Calculated properties

Q: What does r²SCAN give for a Ga atom (bonded to 5 O; 2.78 Å from the defect) at interstitial H (charge -1; as a hydroxyl; nearest metals Ga at 2.2 Å, Zn at 2.4 Å, In at 2.7 Å, Ga at 2.8 Å and Zn at 2.9 Å) in low-density a-InGaZnO$_{4}$ (ρ = 5.53 g/cm³) (remark: not checked against measurements; a learned potential made the glass; metals trap two of the electrons, and in HSE06 such forms are almost never as stable as charge +1; includes a lasting rearrangement of the glass; without the cell's charged background, about 0.2 eV higher per unit of positive charge; with the core hole its sign may differ)?
A: The initial-state contribution to the Ga 1s binding energy shift from the average over Ga atoms in the defect-free film is -0.53 eV and the initial-state Ga 1s core-level shift (CLS) from the same atom's binding energy in the pristine structure is -0.17 eV.